Crystal & Symmetry & System & Theory & Calculated bandgap [eV] & lab value \\
\hline
HfVF6 & Fm-3m & - & DFT-HSE06 & 3.91 & - \\
B11 AuTi & P4/nmm, No. 129 & uniaxially strained by +1.6% along [001] & HISS & 0.00 & - \\
ordered Ga2Te0.5Se2.5 & P1, No. 1 & - & DFT-HSE06 & 1.59 & - \\
Ca2AuAs & Fm-3m & - & DFT-HSE06 & 0.37 & - \\
ZnHgCd2Se4 & P3m1, No. 156 & constrained to the Cd2HgZnS4 lattice & DFT-HSE06 & 1.39 & - \\
copper trifluoride & C2/m, No. 12 & (001) in-plane biaxial strain of -2.4% & PBEsol+DMFT & 4.11 & - \\
WC-type tantalum mononitride & - & - & DFT (LDA) & 0.00 & TaN (ε, hexagonal B35): band gap 0 eV (a metal, no gap) \\
Tl2NaKI4 & P2/m, No. 10 & uniaxially strained by -3% along [100] & revM11 & 7.71 & - \\
Al4ZnAs4S & R3m, No. 160 & - & DFT-HSE06 & 2.14 & - \\
LaRuAsO & P4/nmm & - & DFT-HSE06 & 0.00 & - \\
ordered In0.5Ga0.5Te & Cm, No. 8 & - & DFT-PBEsol & 0.00 & - \\
AlPtSc & P-62m, No. 189 & constrained to the ScPtGa lattice & BEEF-vdW & 0.00 & - \\